{"formula": "Cs2AgNbS4", "sg": "P-1", "case": "Pb substituting for Ag, 1 in 4", "xc": "GGA-PBEsol", "net spin moment of the cell [μB]": 1, "largest spin moment on one atom [μB]": 0.192}
{"formula": "trigonal GaAl₄BN₆", "sg": "P3, No. 143", "case": "neutral gallium vacancy, cell size N_atoms = 72", "xc": "revTPSS", "net spin moment of the cell [μB]": 3, "largest spin moment on one atom [μB]": 0.486}
{"formula": "orthorhombic Mg₂SiO₄ (dimagnesium silicate)", "sg": "Cmc2₁, No. 36", "case": "substitutional molybdenum impurity at the silicon site, 1/6 substitution", "xc": "mBEEF", "net spin moment of the cell [μB]": 2}
{"formula": "rhombohedral KB₂SbO₆", "sg": "R3̄, No. 148", "case": "neutral copper in an interstitial position, cell size N_atoms = 40", "xc": "GGA-PBEsol", "remark": "doubtful: the moment doesn't fit the electron count, so bands are partly filled on this k-mesh", "net spin moment of the cell [μB]": 0.532, "largest spin moment on one atom [μB]": 0.044}